| compound | case | method | remark | result |
|---|---|---|---|---|
| perovskite-type KNbO₃ | (001) epilayer, +2% equibiaxial strain, Amm2, pseudocubic axes chosen so that a ≤ b | r2SCAN+rVV10 | this method missed its lab check; the cell is polar, so this may be a frozen ferroelectric's response; r2SCAN+rVV10 missed a lab check of how strain shifts anatase's soft mode | soft-mode frequency along the a axis 287 cm-1; wavenumber of the soft transverse optical phonon polarised along b 287 cm-1; c-axis soft-mode frequency 146 cm-1; soft-mode share of the a-axis lattice permittivity 0.38; soft-mode fraction of the ionic dielectric constant along b 0.38; proportion of the ionic dielectric response along c arising from the soft phonon 0.86 |
| Hf-substituted anatase TiO₂ (5 Hf on Ti sites per 8 formula units) | single SQS, zero stress, space group P2, ideal anatase axes with a ≤ b | r2SCAN+rVV10 | this method missed its lab check | soft-mode frequency along the a axis 251 cm-1; wavenumber of the soft transverse optical phonon polarised along b 251 cm-1; c-axis soft-mode frequency 309 cm-1; soft-mode share of the a-axis lattice permittivity 0.14; soft-mode fraction of the ionic dielectric constant along b 0.14; proportion of the ionic dielectric response along c arising from the soft phonon 0.46 |
| superlattice built from repeated rutile TiO₂/SiO₂ (001) bilayers | 1 and 1 cation planes in turn, stress-free, space group Cmmm, the ideal rutile cell's axes a ≤ b | PBEsol | the same calculation in r2SCAN+rVV10 missed its lab check; undoped rutile TiO2 comes out much too soft | soft-mode frequency along the a axis 253 cm-1; wavenumber of the soft transverse optical phonon polarised along b 253 cm-1; c-axis soft-mode frequency 72 cm-1; soft-mode share of the a-axis lattice permittivity 0.57; soft-mode fraction of the ionic dielectric constant along b 0.57; proportion of the ionic dielectric response along c arising from the soft phonon 0.97 |
| anatase TiO₂ co-doped with 4 Mg and 8 Ta on Ti sites per 12 formula units | lowest in energy of the arrangements tried, relaxed to σij = 0, P1̄ space group, indexed on the ideal anatase cell with a ≤ b | PBEsol | the same calculation in r2SCAN+rVV10 missed its lab check | soft-mode frequency along the a axis 74 cm-1; wavenumber of the soft transverse optical phonon polarised along b 125 cm-1; c-axis soft-mode frequency 323 cm-1; soft-mode share of the a-axis lattice permittivity 0.16; soft-mode fraction of the ionic dielectric constant along b 0.29; proportion of the ionic dielectric response along c arising from the soft phonon 0.20 |
| Ba₄Zr₃O₁₀ member of the Ruddlesden-Popper homologous series | stress-free, space group Cmce, the ideal Ruddlesden-Popper cell's axes a ≤ b | LDA | the same calculation in r2SCAN+rVV10 missed its lab check; its symmetry isn't settled; one mode may be slightly unstable | soft-mode frequency along the a axis 101 cm-1; wavenumber of the soft transverse optical phonon polarised along b 101 cm-1; c-axis soft-mode frequency 134 cm-1; soft-mode share of the a-axis lattice permittivity 0.39; soft-mode fraction of the ionic dielectric constant along b 0.39; proportion of the ionic dielectric response along c arising from the soft phonon 0.45 |
| rutile TiO2 | (100) film strained 50% of the way to the lattice of SnO2, space group Pnn2, the ideal rutile cell's axes | LDA | the same calculation in r2SCAN+rVV10 missed its lab check; the cell is polar, so this may be a frozen ferroelectric's response; r2SCAN+rVV10 missed a lab check of how strain shifts anatase's soft mode; undoped rutile TiO2 comes out much too soft | soft-mode frequency along the a axis 176 cm-1; wavenumber of the soft transverse optical phonon polarised along b 156 cm-1; c-axis soft-mode frequency 208 cm-1; soft-mode share of the a-axis lattice permittivity 0.92; soft-mode fraction of the ionic dielectric constant along b 0.94; proportion of the ionic dielectric response along c arising from the soft phonon 0.97 |
| perovskite SrTiO3 | stress-free, space group Cc, pseudocubic axes a ≤ b ≤ c | r2SCAN+rVV10 | this method missed its lab check; functionals disagree on whether it's polar; the soft mode is very sensitive to the pseudopotentials; the cell is polar, so this may be a frozen ferroelectric's response; its symmetry isn't settled; omits the quantum motion that keeps real SrTiO3 non-polar | soft-mode frequency along the a axis 70 cm-1; wavenumber of the soft transverse optical phonon polarised along b 18 cm-1; c-axis soft-mode frequency 18 cm-1; soft-mode share of the a-axis lattice permittivity 0.73; soft-mode fraction of the ionic dielectric constant along b 0.42; proportion of the ionic dielectric response along c arising from the soft phonon 0.42 |
| TiO₂ in the rutile structure with Ba on 1 of the Ti sites and H on 2 of the interstitial sites in 16 formula units | lowest-energy arrangement identified, zero stress, space group P1, ideal rutile cell setting with a ≤ b | r2SCAN+rVV10 | this method missed its lab check; the rutile cell is partly reconstructed; the rutile cell can't hold a distortion that may lower it; the cell is polar, so this may be a frozen ferroelectric's response; undoped rutile TiO2 comes out much too soft | soft-mode frequency along the a axis 39 cm-1; wavenumber of the soft transverse optical phonon polarised along b 39 cm-1; c-axis soft-mode frequency 103 cm-1; soft-mode share of the a-axis lattice permittivity 0.16; soft-mode fraction of the ionic dielectric constant along b 0.15; proportion of the ionic dielectric response along c arising from the soft phonon 0.14 |
| perovskite BaSnO3 | (111) film at 0% biaxial strain, space group R-3c, pseudocubic axes a ≤ b ≤ c | PBEsol | the same calculation in r2SCAN+rVV10 missed its lab check; its symmetry isn't settled; r2SCAN+rVV10 missed a lab check of how strain shifts anatase's soft mode | soft-mode frequency along the a axis 122 cm-1; wavenumber of the soft transverse optical phonon polarised along b 122 cm-1; c-axis soft-mode frequency 122 cm-1 |
| perovskite BaTiO₃:Hf (6 Hf_Ti per 8 f.u.) | one quasi-random supercell, stress: none, space group: P4mm, pseudocubic axes: a ≤ b ≤ c | r2SCAN+rVV10 | this method missed its lab check; the cell is polar, so this may be a frozen ferroelectric's response | soft-mode frequency along the a axis 92 cm-1; wavenumber of the soft transverse optical phonon polarised along b 92 cm-1; c-axis soft-mode frequency 123 cm-1; soft-mode share of the a-axis lattice permittivity 0.13; soft-mode fraction of the ionic dielectric constant along b 0.13; proportion of the ionic dielectric response along c arising from the soft phonon 0.20 |
| anatase TiO2 with 1 Ca for Ti and 2 interstitial H in 8 formula units | lowest arrangement found, stress-free, space group P1, the ideal anatase cell's axes a ≤ b | LDA | the same calculation in r2SCAN+rVV10 missed its lab check | soft-mode frequency along the a axis 281 cm-1; wavenumber of the soft transverse optical phonon polarised along b 148 cm-1; c-axis soft-mode frequency 265 cm-1; soft-mode share of the a-axis lattice permittivity 0.16; soft-mode fraction of the ionic dielectric constant along b 0.20; proportion of the ionic dielectric response along c arising from the soft phonon 0.20 |
| rutile TiO2 with 1 Si for Ti in 8 formula units | (001) film at +2% biaxial strain, space group C2, the ideal rutile cell's axes a ≤ b | r2SCAN+rVV10 | this method missed its lab check; functionals disagree on how polar it is; the cell is polar, so this may be a frozen ferroelectric's response; r2SCAN+rVV10 missed a lab check of how strain shifts anatase's soft mode; undoped rutile TiO2 comes out much too soft | soft-mode frequency along the a axis 91 cm-1; wavenumber of the soft transverse optical phonon polarised along b 91 cm-1; c-axis soft-mode frequency 142 cm-1; soft-mode share of the a-axis lattice permittivity 0.11; soft-mode fraction of the ionic dielectric constant along b 0.11; proportion of the ionic dielectric response along c arising from the soft phonon 0.24 |
| perovskite SrTiO3 with 1 Hf for Ti in 4 formula units | (001) film at -1% biaxial strain, space group P4, pseudocubic axes a ≤ b | r2SCAN+rVV10 | this method missed its lab check; functionals give different space groups; for one orientation of the dopants; the cell is polar, so this may be a frozen ferroelectric's response; r2SCAN+rVV10 missed a lab check of how strain shifts anatase's soft mode; omits the quantum motion that keeps real SrTiO3 non-polar | soft-mode frequency along the a axis 43 cm-1; wavenumber of the soft transverse optical phonon polarised along b 43 cm-1; c-axis soft-mode frequency 169 cm-1; soft-mode share of the a-axis lattice permittivity 0.27; soft-mode fraction of the ionic dielectric constant along b 0.27; proportion of the ionic dielectric response along c arising from the soft phonon 0.29 |
| perovskite SrHfO₃ supercell of 8 formula units with 1 Hf replaced by Sr and 1 O removed | stress-free P1 cell, most stable ordering found, pseudocubic frame with a ≤ b ≤ c | PBEsol | the same calculation in r2SCAN+rVV10 missed its lab check | soft-mode frequency along the a axis 220 cm-1; wavenumber of the soft transverse optical phonon polarised along b 190 cm-1; c-axis soft-mode frequency 199 cm-1; soft-mode share of the a-axis lattice permittivity 0.10; soft-mode fraction of the ionic dielectric constant along b 0.08; proportion of the ionic dielectric response along c arising from the soft phonon 0.09 |
| rutile TiO2 with 1 Be for Ti and 2 interstitial H in 16 formula units | lowest arrangement found, stress-free, space group P1, the ideal rutile cell's axes a ≤ b | r2SCAN+rVV10 | this method missed its lab check; the rutile cell is partly reconstructed; the rutile cell can't hold a distortion that may lower it; the cell is polar, so this may be a frozen ferroelectric's response; undoped rutile TiO2 comes out much too soft | soft-mode frequency along the a axis 84 cm-1; wavenumber of the soft transverse optical phonon polarised along b 162 cm-1; c-axis soft-mode frequency 78 cm-1; soft-mode share of the a-axis lattice permittivity 0.10; soft-mode fraction of the ionic dielectric constant along b 0.41; proportion of the ionic dielectric response along c arising from the soft phonon 0.32 |
| anatase TiO₂ co-doped with 2 Y substituting for Ti and 2 interstitial Li per 8 formula units | lowest in energy of the arrangements tried, relaxed to σij = 0, P1̄ space group, indexed on the ideal anatase cell with a ≤ b | PBEsol | the same calculation in r2SCAN+rVV10 missed its lab check; the anatase cell is partly reconstructed | soft-mode frequency along the a axis 160 cm-1; wavenumber of the soft transverse optical phonon polarised along b 181 cm-1; c-axis soft-mode frequency 265 cm-1; soft-mode share of the a-axis lattice permittivity 0.17; soft-mode fraction of the ionic dielectric constant along b 0.12; proportion of the ionic dielectric response along c arising from the soft phonon 0.16 |
| rutile TiO₂ with 2 Ti replaced by Al and 1 oxygen vacancy in a supercell of 16 formula units | lowest arrangement found, (110) film at -1% biaxial strain, space group Fmm2, the ideal rutile cell's axes a ≤ b | PBEsol | the same calculation in r2SCAN+rVV10 missed its lab check; the rutile cell can't hold a distortion that may lower it; functionals disagree on how polar it is; for one orientation of the dopants; the cell is polar, so this may be a frozen ferroelectric's response; r2SCAN+rVV10 missed a lab check of how strain shifts anatase's soft mode; undoped rutile TiO2 comes out much too soft | soft-mode frequency along the a axis 91 cm-1; wavenumber of the soft transverse optical phonon polarised along b 91 cm-1; c-axis soft-mode frequency 50 cm-1; soft-mode share of the a-axis lattice permittivity 0.33; soft-mode fraction of the ionic dielectric constant along b 0.33; proportion of the ionic dielectric response along c arising from the soft phonon 0.69 |
| anatase TiO2 with 1 Sc for Ti and 1 Cl for O in 8 formula units | lowest arrangement found, stress-free, space group P1, the ideal anatase cell's axes a ≤ b | r2SCAN+rVV10 | this method missed its lab check; functionals give different space groups; the cell is polar, so this may be a frozen ferroelectric's response | soft-mode frequency along the a axis 146 cm-1; wavenumber of the soft transverse optical phonon polarised along b 46 cm-1; c-axis soft-mode frequency 346 cm-1; soft-mode share of the a-axis lattice permittivity 0.26; soft-mode fraction of the ionic dielectric constant along b 0.68; proportion of the ionic dielectric response along c arising from the soft phonon 0.29 |
| TiO₂ in the rutile structure with V on 1 of the Ti sites and N on 1 of the O sites in 8 formula units | most stable of the configurations tested, unstressed, monoclinic Cm, axes as in ideal rutile with a ≤ b | LDA | the same calculation in r2SCAN+rVV10 missed its lab check; the cell is polar, so this may be a frozen ferroelectric's response; undoped rutile TiO2 comes out much too soft | soft-mode frequency along the a axis 74 cm-1; wavenumber of the soft transverse optical phonon polarised along b 74 cm-1; c-axis soft-mode frequency 125 cm-1; soft-mode share of the a-axis lattice permittivity 0.13; soft-mode fraction of the ionic dielectric constant along b 0.13; proportion of the ionic dielectric response along c arising from the soft phonon 0.32 |
| Ba₄Hf₃O₁₀ member of the Ruddlesden-Popper homologous series | SG I4/mmm, stress = 0, ideal RP axes a ≤ b | LDA | the same calculation in r2SCAN+rVV10 missed its lab check; its symmetry isn't settled | soft-mode frequency along the a axis 103 cm-1; wavenumber of the soft transverse optical phonon polarised along b 103 cm-1; c-axis soft-mode frequency 118 cm-1; soft-mode share of the a-axis lattice permittivity 0.18; soft-mode fraction of the ionic dielectric constant along b 0.18; proportion of the ionic dielectric response along c arising from the soft phonon 0.10 |
| perovskite-type CaTiO₃ | (111) film at 0% biaxial strain, space group Pnma, pseudocubic axes a ≤ b ≤ c | r2SCAN+rVV10 | this method missed its lab check; functionals disagree on whether it's polar; its symmetry isn't settled; r2SCAN+rVV10 missed a lab check of how strain shifts anatase's soft mode | soft-mode frequency along the a axis 78 cm-1; wavenumber of the soft transverse optical phonon polarised along b 18 cm-1; c-axis soft-mode frequency 18 cm-1; soft-mode share of the a-axis lattice permittivity 0.44; soft-mode fraction of the ionic dielectric constant along b 0.89; proportion of the ionic dielectric response along c arising from the soft phonon 0.89 |
| rutile SnO2 | stress-free, space group P42/mnm, the ideal rutile cell's axes a ≤ b | r2SCAN+rVV10 | this method missed its lab check | soft-mode frequency along the a axis 237 cm-1; wavenumber of the soft transverse optical phonon polarised along b 237 cm-1; c-axis soft-mode frequency 463 cm-1; soft-mode share of the a-axis lattice permittivity 0.62; soft-mode fraction of the ionic dielectric constant along b 0.62; proportion of the ionic dielectric response along c arising from the soft phonon 1 |
| rutile TiO₂ supercell (8 formula units) with 1 Zr substituting for Ti | (110) film at -2% biaxial strain, space group Imm2, the ideal rutile cell's axes a ≤ b | LDA | the same calculation in r2SCAN+rVV10 missed its lab check; for one orientation of the dopants; the cell is polar, so this may be a frozen ferroelectric's response; r2SCAN+rVV10 missed a lab check of how strain shifts anatase's soft mode; undoped rutile TiO2 comes out much too soft | soft-mode frequency along the a axis 152 cm-1; wavenumber of the soft transverse optical phonon polarised along b 152 cm-1; c-axis soft-mode frequency 220 cm-1; soft-mode share of the a-axis lattice permittivity 0.55; soft-mode fraction of the ionic dielectric constant along b 0.55; proportion of the ionic dielectric response along c arising from the soft phonon 0.75 |
| perovskite SrTiO3 with 4 Ba for Sr in 8 formula units | one quasi-random cell, (001) film clamped to the lattice of SrRuO3, space group P42mc, pseudocubic axes a ≤ b | PBEsol | the same calculation in r2SCAN+rVV10 missed its lab check; for one orientation of the dopants; the cell is polar, so this may be a frozen ferroelectric's response; r2SCAN+rVV10 missed a lab check of how strain shifts anatase's soft mode; omits the quantum motion that keeps real SrTiO3 non-polar | soft-mode frequency along the a axis 74 cm-1; wavenumber of the soft transverse optical phonon polarised along b 74 cm-1; c-axis soft-mode frequency 154 cm-1; soft-mode share of the a-axis lattice permittivity 0.94; soft-mode fraction of the ionic dielectric constant along b 0.94; proportion of the ionic dielectric response along c arising from the soft phonon 0.30 |
| a (101) superlattice of rutile TiO2 and HfO2 | 1 and 1 cation planes in turn, stress-free, space group Pc, the ideal rutile cell's axes | PBEsol | the same calculation in r2SCAN+rVV10 missed its lab check; the cell is polar, so this may be a frozen ferroelectric's response; undoped rutile TiO2 comes out much too soft | soft-mode frequency along the a axis 207 cm-1; wavenumber of the soft transverse optical phonon polarised along b 201 cm-1; c-axis soft-mode frequency 207 cm-1; soft-mode share of the a-axis lattice permittivity 0.59; soft-mode fraction of the ionic dielectric constant along b 0.58; proportion of the ionic dielectric response along c arising from the soft phonon 0.18 |
| (Ga, W) co-doped rutile TiO₂ with 2 Ga and 1 W on Ti sites in 8 formula units | lowest-energy arrangement identified, zero stress, space group C2, ideal rutile cell setting with a ≤ b | PBEsol | the same calculation in r2SCAN+rVV10 missed its lab check; functionals disagree on whether it's polar; the cell is polar, so this may be a frozen ferroelectric's response; undoped rutile TiO2 comes out much too soft | soft-mode frequency along the a axis 60 cm-1; wavenumber of the soft transverse optical phonon polarised along b 60 cm-1; c-axis soft-mode frequency 120 cm-1; soft-mode share of the a-axis lattice permittivity 0.57; soft-mode fraction of the ionic dielectric constant along b 0.57; proportion of the ionic dielectric response along c arising from the soft phonon 0.33 |
| Ca₃Zr₂O₇ member of the Ruddlesden-Popper homologous series | (001) film at 0% biaxial strain, space group Cmc21, the ideal Ruddlesden-Popper cell's axes a ≤ b | PBEsol | the same calculation in r2SCAN+rVV10 missed its lab check; r2SCAN+rVV10 missed a lab check of how strain shifts anatase's soft mode | soft-mode frequency along the a axis 94 cm-1; wavenumber of the soft transverse optical phonon polarised along b 94 cm-1; c-axis soft-mode frequency 87 cm-1; soft-mode share of the a-axis lattice permittivity 0.11; soft-mode fraction of the ionic dielectric constant along b 0.11; proportion of the ionic dielectric response along c arising from the soft phonon 0.28 |
| (110) superlattice composed of the perovskites SrTiO₃ and CaHfO₃ | 1 and 1 cation planes in turn, stress-free, space group Ccc2, pseudocubic axes a ≤ b | LDA | the same calculation in r2SCAN+rVV10 missed its lab check; the cell is polar, so this may be a frozen ferroelectric's response; omits the quantum motion that keeps real SrTiO3 non-polar | soft-mode frequency along the a axis 88 cm-1; wavenumber of the soft transverse optical phonon polarised along b 88 cm-1; c-axis soft-mode frequency 128 cm-1; soft-mode share of the a-axis lattice permittivity 0.11; soft-mode fraction of the ionic dielectric constant along b 0.11; proportion of the ionic dielectric response along c arising from the soft phonon 0.12 |
| rutile-type TiO₂ | (101) film strained 50% of the way to the lattice of RuO2, space group P21/c, the ideal rutile cell's axes | PBEsol | the same calculation in r2SCAN+rVV10 missed its lab check; r2SCAN+rVV10 missed a lab check of how strain shifts anatase's soft mode; undoped rutile TiO2 comes out much too soft | soft-mode frequency along the a axis 76 cm-1; wavenumber of the soft transverse optical phonon polarised along b 111 cm-1; c-axis soft-mode frequency 76 cm-1; soft-mode share of the a-axis lattice permittivity 0.37; soft-mode fraction of the ionic dielectric constant along b 0.94; proportion of the ionic dielectric response along c arising from the soft phonon 0.85 |
| Ce-substituted anatase TiO₂ (2 Ce on Ti sites per 8 formula units) | one quasirandom arrangement, vanishing stress tensor, sp. gr. P1̄, ideal anatase crystal axes labeled so that a ≤ b | LDA | the same calculation in r2SCAN+rVV10 missed its lab check; the anatase cell is partly reconstructed | soft-mode frequency along the a axis 244 cm-1; wavenumber of the soft transverse optical phonon polarised along b 120 cm-1; c-axis soft-mode frequency 148 cm-1; soft-mode share of the a-axis lattice permittivity 0.25; soft-mode fraction of the ionic dielectric constant along b 0.31; proportion of the ionic dielectric response along c arising from the soft phonon 0.34 |
| CaTiO₃ perovskite containing 1 calcium vacancy and 1 oxygen vacancy per 8 formula units | stress-free P1 cell, most stable ordering found, pseudocubic frame with a ≤ b ≤ c | PBEsol | the same calculation in r2SCAN+rVV10 missed its lab check; functionals give different space groups; the cell is polar, so this may be a frozen ferroelectric's response | soft-mode frequency along the a axis 94 cm-1; wavenumber of the soft transverse optical phonon polarised along b 270 cm-1; c-axis soft-mode frequency 96 cm-1; soft-mode share of the a-axis lattice permittivity 0.23; soft-mode fraction of the ionic dielectric constant along b 0.09; proportion of the ionic dielectric response along c arising from the soft phonon 0.22 |
| Sn-substituted anatase TiO₂ (7 Sn on Ti sites per 8 formula units) | one quasirandom arrangement, vanishing stress tensor, sp. gr. P4̄2m, ideal anatase crystal axes labeled so that a ≤ b | r2SCAN+rVV10 | this method missed its lab check | soft-mode frequency along the a axis 260 cm-1; wavenumber of the soft transverse optical phonon polarised along b 260 cm-1; c-axis soft-mode frequency 437 cm-1; soft-mode share of the a-axis lattice permittivity 0.26; soft-mode fraction of the ionic dielectric constant along b 0.26; proportion of the ionic dielectric response along c arising from the soft phonon 0.90 |